{"compound": "polar orthorhombic ZrO2 (space group 29) with cation-site Nd at 6.25% and compensating O vacancies on 1.56% of the O sublattice", "system": "stress-free, one quasi-random Zr30Nd2O63 cell, uniform polarization reversal through the tetragonal structure", "method": "HSE06 on r²SCAN+rVV10 geometries", "remark": "not checked against measurements", "transition-state energy for polarization switching, relative to the initial polar state [meV per formula unit]": 38.8}
{"compound": "a-Si3N4 surface bearing 4.3 NH2 groups and 4.3 NH groups per nm²", "system": "reaction RuO4 → RuO4* (in which the surface's Si-N bond parts) at a full inhibitor layer of 2,2,6,6-tetramethyl-3,5-heptanedione (enol) (bound by Hthd + NH2* → C11H19O2* + NH3; 1.7 per nm²), 1.16 nm² cell, gas at 10 Pa", "method": "transition-state theory on optB88-vdW//r²SCAN+rVV10", "remark": "not checked against measurements; a structure isn't fully relaxed; from a constrained structure, not a true saddle; its edge-sharing tetrahedra may be unusually reactive; its electronic state is in doubt; one patch of a glass that a learned potential made; other bonds change too; the final products' energy is unknown; the slab has a lower form; with estimated vibrations", "base-10 logarithm of the per-site net rate in s⁻¹ at 150 °C, assuming no competing reactions": -38.8, "base-10 logarithm of the per-site net rate in s⁻¹ at 250 °C, assuming no competing reactions": -31.2, "base-10 logarithm of the per-site net rate in s⁻¹ at 350 °C, assuming no competing reactions": -26.0}
{"compound": "monoclinic hafnium dioxide", "space_group": "P21/c", "system": "native O interstitial, net spin 0 μB at charge 0 and 1 μB at charge -1", "method": "DFT-HSE06", "remark": "a lower electronic state was found; one charge is never the lowest (negative U); from an extrapolated curve; such values missed their lab check", "ΔE_rel at q = -1, initial geometry q = 0 [eV]": 3.96}
{"compound": "NiPdAs", "space_group": "P-62m", "system": "r2SCAN structure", "method": "r²SCAN + Boltzmann transport with a constant mean free path", "remark": "this method missed its lab check; the bands' parts of the mean Hall coefficient nearly cancel, so unequal scattering could change even its sign", "apparent Hall density at T = 295 K based on the magnitude of the average RH [×10²² cm⁻³]": 14.8, "Hall mobility at 295 K normalized to a 1 nm mean free path [cm² V⁻¹ s⁻¹]": 0.332}
{"compound": "wurtzite AlN with Ca on 16.7% of the cation sites and Zr on 16.7% of the cation sites", "system": "(0001) film at +3% biaxial strain, one quasi-random Al32Ca8Zr8N48 cell", "method": "r²SCAN+rVV10", "remark": "not checked against measurements", "clamped static relative permittivity perpendicular to the c axis": 10.82, "εzz (static, z ∥ c) at constant strain": 14.30}
{"compound": "monoclinic zirconium oxide", "space_group": "P21/c", "system": "Te-for-O substitution, on the O site with 3 Zr neighbours at a mean 2.09 Å, net spin 1 μB at charge +3 and 0 μB at charge +2, in a metastable form at charge +3", "method": "DFT-HSE06", "remark": "it has rearranged away from the named sites; one charge is never the lowest (negative U); such energies were too low in their lab check", "vertical photoluminescence energy for electron capture at charge +3 [eV]": 2.34, "E_opt (vertical), electron photoionization to the conduction band from charge +2 [eV]": 4.21}
{"compound": "amorphous InGaZnO4 with 6.9 OH/nm²", "system": "reaction O-H* + Hf(NMe2)4 → O-Hf(NMe2)3* + HNMe2 (Hf(NMe2)4 = tetrakis(dimethylamido)hafnium) at a full inhibitor layer of butanethiol (bound by BuSH + OH* → C4H9S* + H2O; 5.2 per nm²), less one molecule per cell,, 1.16 nm² cell", "method": "r²SCAN+rVV10", "remark": "not checked against measurements; a surface atom is drawn up, over an unknown barrier; an unconfirmed saddle; one patch of a glass that a learned potential made; the slab has a lower form", "TS energy relative to separated reactants [eV]": 0.73, "activation barrier from the adsorbed state [eV]": 1.40, "shift of the transition-state energy by the inhibitor, inhibited less uninhibited surface, each at its best site [eV]": 2.71}
{"compound": "trinickel silicide", "space_group": "Pm-3m", "system": "0.2 at.% excess Ni", "method": "r²SCAN + transition-state theory with r²SCAN vibrations", "remark": "this method missed its lab check on diffusion in compounds; uses lower magnetic states in which it wasn't relaxed", "local Arrhenius slope at 300 °C, as an activation energy, of the net-transport (not tracer) diffusivity of Si [eV]": 3.27, "log10 of the mass-transport (non-tracer) diffusion coefficient of Si in cm²/s at 100 °C": -46.6, "log10 of the mass-transport (non-tracer) diffusion coefficient of Si in cm²/s at 300 °C": -31.2, "log10 of the mass-transport (non-tracer) diffusion coefficient of Si in cm²/s at 400 °C": -26.9, "diffusion prefactor D0 for net transport of silicon, not tracer [cm²/s]": 0.003, "activation volume for net-transport (non-tracer) diffusion of Si [atomic volumes]": 0.90}
{"compound": "gaseous BH(OH2)", "system": "name: aquahydridoboron", "method": "ωB97M-V//ωB97X-D3(BJ)", "remark": "not checked against measurements; a structure keeps a stray imaginary mode; the neutral has a lower form", "vertical ionization energy [eV]": 7.20, "adiabatic ionization potential [eV]": 6.69}
{"compound": "O vacancy close to the Al0.25Ga0.75N(0001)/Al2O3 interface", "system": "2.9 Å into the amorphous Al2O3 from interface 2, the N face, (000-1), of Al0.25Ga0.75N against Al2O3, at a site bonded to 3 Al", "method": "DFT-HSE06", "remark": "one site in one model; a metastable level; this method missed its lab check", "Fermi level position above the Al0.25Ga0.75N VBM where the stable charge state changes between +1 and 0 [eV]": 1.57, "(+1/0) charge transition level below the CBM of Al0.25Ga0.75N [eV]": 2.14, "Et − Ev (+1/0), a-Al2O3 [eV]": 2.37, "thermodynamic transition level (+1/0), energy below the conduction band minimum of amorphous Al2O3 [eV]": 3.07}
{"compound": "zinc-blende indium monoarsenide", "space_group": "F-43m", "system": "Ti-for-In substitution", "method": "DD-RSH-CAM", "dNN(Ti–As) at q = 0 [Å]": 2.55, "Ti dopant offset from the lattice site at q = 0 [Å]": 0.09}
{"compound": "the gas-phase reaction Hf(NMe2)3(NEtMe) → Hf(NHMe)(NMe2)3 + C2H4", "method": "r²SCAN-D4//PBE0-D3(BJ)", "remark": "not checked against measurements", "reaction enthalpy at 298 K [kJ/mol]": 90.6}
{"compound": "HfN", "space_group": "Fm-3m", "system": "dissolved Ni, rich limits set by the pure elements or spontaneous vacancies, ignoring other compounds", "method": "RPBE on r²SCAN geometries", "remark": "the same calculation in r2SCAN missed its lab check", "equilibrium activation energy Q for diffusion via Hf vacancies in the Hf-rich limit, measured from its lowest-energy site [eV]": 4.16, "equilibrium Ea for N-vacancy-assisted diffusion from the ground-state site, Hf-rich [eV]": 2.96, "equilibrium Ea for Hf-vacancy-assisted diffusion from the ground-state site, N-rich [eV]": 2.64, "equilibrium activation energy Q for diffusion via N vacancies in the N-rich limit, measured from its lowest-energy site [eV]": 4.51}
{"compound": "anatase TiO2 with 2 Ga for Ti and 1 W for Ti in 8 formula units", "system": "lowest arrangement found, stress-free, space group Cm, the ideal anatase cell's axes a ≤ b, single domain at 0 K and fixed strain", "method": "r²SCAN+rVV10 with PBEsol's Born charges and ε∞", "remark": "this method missed its lab check", "εr along b between E = −1 and +1 MV/cm": 41.2, "induced polarisation along the b axis at 1 MV/cm, in the stiffer sense [μC/cm2]": 3.51, "stored energy density U under an electric field of 1 MV/cm in the less polarizable sense along b [J/cm³]": 1.73, "P(1 MV/cm) − P(0) along the softer sense of b [μC/cm2]": 3.62, "b-axis energy storage density (ESD) at 1 MV/cm in the softer sense [J/cm³]": 1.79}
{"compound": "one Au atom on a free-standing pristine HfS2 monolayer with the octahedral 1T structure", "method": "HSE06+rVV10 on r²SCAN+rVV10 geometries", "remark": "the same calculation in r2SCAN+rVV10 missed its lab check; may not be converged", "Eb at the lowest-energy site, relative to the free atom (positive = bound) [eV]": 1.01, "ETS − E_free atom for penetration through the sheet [eV]": 1.52}
{"compound": "α-cristobalite SiO2(101) with 4.9 Q³ silanols/nm²", "system": "C atom (in C2H7HfO2; bonded to 3 H and O; one of 2 alike) of the adsorbed product of the step O-Hf(OMe)3* → O-HfH(OMe)2* + H2C=O (earlier: Hf(OMe)4 monomer binds at O-H and loses OMe as MeOH), coverage 0.61 per nm²", "method": "r²SCAN ΔSCF on r²SCAN+rVV10 geometries", "remark": "not checked against measurements; the product may have lower forms", "C 1s ΔBE vs. C bonded to 3 H and O in Hf(OMe)4 gas [eV]": -0.17, "initial-state part of the C 1s shift (relative to C bonded to 3 H and O in gaseous Hf(OMe)4) [eV]": 0.46, "final-state (screening) part of the C 1s shift (relative to C bonded to 3 H and O in gaseous Hf(OMe)4) [eV]": -0.63}